Simulation summary

gas-phase EI fragmentation InCl(NH3) + e⁻ → [In(NH3)]⁺ + Cl + 2e⁻ | B2GP-PLYP-D3(BJ)//ωB97X-D3(BJ) (remark: not checked against measurements) | thermochemical threshold energy at 0 K 9.43 eV
gas-phase dissociative electron attachment e⁻ + AgCl(CNMe) → AgCl⁻ + CNMe, CNMe: methyl isocyanide | B2GP-PLYP-D3(BJ)//ωB97X-D3(BJ) (remark: not checked against measurements) | thermochemical threshold energy at 0 K 0.22 eV
gas-phase ion-pair formation e⁻ + GeMe3Cl → GeMe2Cl⁺ + CH3⁻ + e⁻ | B2GP-PLYP-D3(BJ)//ωB97X-D3(BJ) (remark: not checked against measurements) | thermochemical threshold energy at 0 K 10.31 eV
the gas-phase dissociative electron attachment e⁻ + NiF → Ni⁻ + F | r2SCAN-D4//ωB97X-D3(BJ) (remark: not checked against measurements; an electronic state is unsure) | thermochemical threshold energy at 0 K 3.41 eV
gas-phase EI fragmentation MoHF3 + e⁻ → [MoF3]⁺ + H + 2e⁻ | B2GP-PLYP-D3(BJ)//ωB97X-D3(BJ) (remark: not checked against measurements) | thermochemical threshold energy at 0 K 11.88 eV
the gas-phase dissociative ionization e⁻ + SnF2Cl → SnFCl + F⁺ + 2 e⁻ | B2GP-PLYP-D3(BJ)//ωB97X-D3(BJ) (remark: not checked against measurements) | thermochemical threshold energy at 0 K 20.02 eV
gas-phase ion-pair formation e⁻ + GeCl3(StBu) → GeCl3⁻ + StBu⁺ (rearranged) + e⁻ | B2GP-PLYP-D3(BJ)//ωB97X-D3(BJ) (remark: not checked against measurements) | thermochemical threshold energy at 0 K 5.69 eV
OH⁺ + InCl + 2e⁻ fragmentation channel of gas-phase InCl(OH) under electron impact | CCSD(T)//ωB97X-D3(BJ) (remark: not checked against measurements) | thermochemical threshold energy at 0 K 14.51 eV
gas-phase dissociative ionization e⁻ + SeH(OMe) → Se(OMe)⁺ + H + 2 e⁻ | B2GP-PLYP-D3(BJ)//ωB97X-D3(BJ) (remark: not checked against measurements) | thermochemical threshold energy at 0 K 11.50 eV
gas-phase dissociative ionization e⁻ + iPrOH → CH3CH(CH2)OH⁺ (rearranged) + H + 2 e⁻, parent molecule: isopropanol | PBE0-D3(BJ)//ωB97X-D3(BJ) | thermochemical threshold energy at 0 K 9.92 eV
gas-phase EI fragmentation BCl(NH2)2 + e⁻ → [B(NH2)2]⁺ + Cl + 2e⁻ | r2SCAN-D4//ωB97X-D3(BJ) (remark: not checked against measurements) | thermochemical threshold energy at 0 K 11.12 eV
gas-phase dipolar dissociation e⁻ + WCl5(AsH3) → WCl5⁻ + AsH3⁺ + e⁻ | PBE0-D3(BJ)//ωB97X-D3(BJ) (remark: not checked against measurements) | thermochemical threshold energy at 0 K 6.96 eV
gas-phase dissociative electron attachment e⁻ + ZrCl(OEt) → Zr(OEt)⁻ + Cl | r2SCAN-D4//ωB97X-D3(BJ) (remark: not checked against measurements; a ground state's spin is unsure) | thermochemical threshold energy at 0 K 4.87 eV
the gas-phase dissociative ionization e⁻ + PtI3 → PtI2 + I⁺ + 2 e⁻ | B2GP-PLYP-D3(BJ)//ωB97X-D3(BJ) (remark: not checked against measurements; includes a large, rough spin-orbit shift) | thermochemical threshold energy at 0 K 11.92 eV
the gas-phase dissociative electron attachment e⁻ + VOBr3 → VBr3⁻ + O | ωB97M-V//ωB97X-D3(BJ) (remark: not checked against measurements; unsure, as CCSD(T) disagrees) | thermochemical threshold energy at 0 K 1.75 eV
gas-phase ion-pair formation e⁻ + Si(OH)3(OMe) → Si(OH)2(OMe)⁺ + OH⁻ + e⁻ | CCSD(T)//ωB97X-D3(BJ) (remark: not checked against measurements) | thermochemical threshold energy at 0 K 10.60 eV
gas-phase EI fragmentation SnF2Br + e⁻ → [SnF2]⁺ + Br + 2e⁻ | CCSD(T)//ωB97X-D3(BJ) (remark: not checked against measurements) | thermochemical threshold energy at 0 K 12.15 eV
process VOBr(g) + e⁻ → VBr(g) + O⁺(g) + 2e⁻ | CCSD(T)//ωB97X-D3(BJ) (remark: not checked against measurements; a large triples correction) | thermochemical threshold energy at 0 K 20.28 eV
gas-phase dissociative ionization e⁻ + GeH3(NHtBu) → GeH3 + NHtBu⁺ (rearranged) + 2 e⁻ | r2SCAN-D4//ωB97X-D3(BJ) (remark: not checked against measurements) | thermochemical threshold energy at 0 K 8.07 eV
gas-phase dissociative ionization e⁻ + GaMe(NH3) → Ga(NH3) + CH3⁺ + 2 e⁻ | CCSD(T)//ωB97X-D3(BJ) (remark: not checked against measurements) | thermochemical threshold energy at 0 K 12.45 eV
dissociative electron attachment to gas-phase Ge(SiH3)3 producing Ge(SiH3)2⁻ and SiH3 | ωB97M-V//ωB97X-D3(BJ) (remark: not checked against measurements) | thermochemical threshold energy at 0 K 0.38 eV
gas-phase ion-pair formation e⁻ + RuCp(SiH3)(CO)2 → RuCp(CO)2⁺ + SiH3⁻ + e⁻ | B2GP-PLYP-D3(BJ)//ωB97X-D3(BJ) (remark: not checked against measurements) | thermochemical threshold energy at 0 K 9.00 eV
H⁻ + TiO⁺ ion-pair channel of gas-phase Ti(O)H under electron impact | CCSD(T)//ωB97X-D3(BJ) (remark: not checked against measurements; some of this molecule's thresholds have a large triples correction) | thermochemical threshold energy at 0 K 8.67 eV
gas-phase dissociative electron attachment e⁻ + BMe2(NHMe) → BMe(NHMe) + CH3⁻ | ωB97M-V//ωB97X-D3(BJ) (remark: not checked against measurements) | thermochemical threshold energy at 0 K 4.41 eV
Cl⁻ + WOCl2⁺ ion-pair channel of gas-phase WOCl3 under electron impact | PBE0-D3(BJ)//ωB97X-D3(BJ) (remark: not checked against measurements) | thermochemical threshold energy at 0 K 8.97 eV
gas-phase dissociative electron attachment e⁻ + BMe2(OMe) → BMe2⁻ + OCH3 | PBE0-D3(BJ)//ωB97X-D3(BJ) (remark: not checked against measurements) | thermochemical threshold energy at 0 K 5.70 eV
gas-phase dissociative ionization e⁻ + ScCl2(OMe) → ScCl(OMe)⁺ + Cl + 2 e⁻ | PBE0-D3(BJ)//ωB97X-D3(BJ) (remark: not checked against measurements) | thermochemical threshold energy at 0 K 11.53 eV
the gas-phase dissociative electron attachment e⁻ + ZrCl3(OAc) → ZrCl3⁻ + OAc | ωB97M-V//ωB97X-D3(BJ) (remark: not checked against measurements; a ground state's spin is unsure) | thermochemical threshold energy at 0 K 3.94 eV
dissociative electron attachment to gas-phase SeF3 yielding F⁻ and SeF2 | PBE0-D3(BJ)//ωB97X-D3(BJ) (remark: not checked against measurements) | thermochemical threshold energy at 0 K -0.47 eV
process IrClBr(g) + e⁻ → IrCl(g) + Br⁺(g) + 2e⁻ | r2SCAN-D4//ωB97X-D3(BJ) (remark: not checked against measurements; includes a large, rough spin-orbit shift) | thermochemical threshold energy at 0 K 15.50 eV
O-loss channel forming As(OH)2⁻ in DEA to gaseous AsO(OH)2 | B2GP-PLYP-D3(BJ)//ωB97X-D3(BJ) (remark: not checked against measurements) | thermochemical threshold energy at 0 K 2.75 eV
gas-phase dissociative ionization e⁻ + ZnCl2(NCMe) → ZnCl(NCMe)⁺ + Cl + 2 e⁻, NCMe: acetonitrile | PBE0-D3(BJ)//ωB97X-D3(BJ) (remark: not checked against measurements) | thermochemical threshold energy at 0 K 10.33 eV